Simulation summary

crystal & space group & case & functional & remark & result \\
\hline
cubic LiPdGa$_2$ & No. 225 & crystal structure from r2SCAN & LAK & - & areal ballistic conductance for transport normal to the (001) plane 0.637 ×10¹⁵ S/m²; areal ballistic conductance for transport normal to the (110) plane 0.655 ×10¹⁵ S/m²; areal ballistic conductance for transport normal to the (111) plane 0.687 ×10¹⁵ S/m² \\
parallel bilayer of BN midway between Ab Bc and Ab Ca stacking & - & biaxial strain ε = -1%, site order: bottom to top, uppercase = anion & optB86b-vdW & not checked against measurements; sensitive to the choice of valence shells & energy relative to Ab Bc stacking 4.22 meV per unit cell; vertical distance between the nearest atomic planes of adjacent layers 3.303 Å \\
amorphous In-Zn-O with In:Zn = 1:3 & - & Zn atom (bonded to 5 O at 1.94 to 2.22 Å), non-defective cell, melt-quench realization 2 & HSE06 on r2SCAN geometries & such values missed their lab check; a learned potential made the glass & C_Q (e²qQ/h) of ⁶⁷Zn -11.0 MHz \\
B4 ZnO & - & complex formed by an interstitial H atom and a substitutional Na impurity at the Zn site, charge 0, atom: Na with 4 O at 2.18 to 2.27 Å, part of the defect & r2SCAN meta-GGA & - & ground-state Bader charge of Na 0.86 e \\
N on O's site in amorphous In-Ga-Zn oxide (In:Ga:Zn = 1:2:1) & - & at an O site originally bonded to Ga at 1.82 Å, Ga at 1.87 Å, In at 2.08 Å & HSE06 (relaxed in HSE06) & a learned potential made the glass; not checked against measurements, and a related check on crystals missed; one site in one model & correlation energy U 0.94 eV \\
inward migration of H at the RuAl(100) surface with Al termination & - & H areal density 1.4 nm⁻², initial state: most stable surface site, final state: most stable subsurface site no deeper than 2.15 Å, no tunneling & BEEF-vdW + harmonic transition-state theory on rescaled rev-vdW-DF2 geometries and vibrations & not checked against measurements & log₁₀(k/s⁻¹) at 200 °C -2.9; log₁₀(k/s⁻¹) at 300 °C -0.2; log₁₀(k/s⁻¹) at 400 °C 1.8 \\
4H-SiC & - & complex formed by a substitutional B impurity at the Si site and a substitutional B impurity at the C site, 4H polytype, charge -1, spin 1/2, on the hexagonal site of Si and the quasi-cubic site of C, about Cs symmetry, nucleus: Si with 4 C at 1.88 to 1.90 Å, 4.65 Å from the atom with the most spin, mean of 2 alike & HSE06 hybrid DFT & the isotropic part lacks core polarization & smallest-magnitude principal value of the ²⁹Si hyperfine tensor -18.0 MHz; ²⁹Si A-tensor principal component of second-largest magnitude -18.5 MHz; largest-magnitude principal value of the ²⁹Si hyperfine tensor -29.8 MHz \\
amorphous HfO$_2$ film surface with an areal OH density of 6.7/nm² & - & reaction [C5H7O2]* + Hf(OtBu)4 → OtBu* + [C5H7O2]Hf(OtBu)3* (Hf(OtBu)4 = tetrakis(tert-butoxo)hafnium) at a full inhibitor layer of acetylacetone (enol) (bound by Hacac + OH* → C5H7O2* + H2O; 3.3 per nm²), 1.19 nm² surface unit cell & HSE06-D3(BJ)//r2SCAN+rVV10 & not checked against measurements; a product has no bond to the surface, and might desorb; one patch of a glass that a learned potential made & reaction energy from the separated reactants to the adsorbed products -0.86 eV \\
α-cristobalite SiO$_2$(101) with a single-silanol density of 4.9 nm⁻² & - & band of the rock of CH3 bonded to N (the 2nd highest in wavenumber of 3 such; 2 modes per cell) at the reacting site before the step O-Hf(C5H5)(NMe2)2* → O-HfH(C5H5)(NMe2)* + MeN=CH2 (earlier: HfCp(NMe2)3 binds at O-H and loses NMe2 as HNMe2), 1.6 nm² supercell & r2SCAN+rVV10 & not checked against measurements & IR intensity per cell with the field normal to the surface 21 km/mol \\
orthorhombic Ag$_2$BiO$_3$ & No. 52 & r2SCAN-optimized geometry with lattice parameters a < b < c & DFT (PBEsol) & its Fermi surface is small, so slight doping could change this greatly & (ρ₀λ)_a, constant mean free path 273 ×10⁻¹⁶ Ω m²; resistivity–mean free path product for transport along b, constant-λ approximation 84.8 ×10⁻¹⁶ Ω m²; ρλ along the c axis at constant λ 304 ×10⁻¹⁶ Ω m²; product of bulk resistivity and electron mean free path ρ$_{0λ}$ (constant λ, conductivity averaged over directions) 160 ×10⁻¹⁶ Ω m² \\
gaseous Ga2(C6H12NO)2(Me)4 in the saturated vapor over solid Ga2(C6H12NO)2(Me)4 (C6H12NO has SMILES CC([O-])=NC(C)(C)C) & - & molecular crystal, space group P-1, hypothetical packing copied from the Al analogue & rev-vdW-DF2 & this method missed its lab check on differences between like compounds; melting and decomposition are ignored; this method overstates metal-organics' vapor pressures, on average over tenfold; a free molecule has an imaginary mode; this functional's sublimation energies depend on the pseudopotentials & mole fraction in the saturated vapor at a total pressure of 1 Torr 3.2e-05 \\
CuAu-I ordered In$_{0.5}$Ga$_{0.5}$As & No. 115 & B diffusing interstitially, an ordered alloy, path: the lowest for long-range travel within one plane, charge +1 & r2SCAN meta-GGA & not checked against measurements & migration barrier at a hydrostatic volumetric strain of -1.5% 1.037 eV; migration barrier at a hydrostatic volumetric strain of +1.5% 1.031 eV; migration barrier E$_m$ (ε$_{biaxial}$ = -2%, (001) plane) 0.761 eV; migration barrier E$_m$ (ε$_{biaxial}$ = +2%, (001) plane) 1.291 eV; lowest migration barrier over all orientations with uniaxial stress along tetragonal [100] giving -1% strain 0.948 eV; lowest migration barrier over all orientations with uniaxial stress along tetragonal [100] giving +1% strain 1.078 eV \\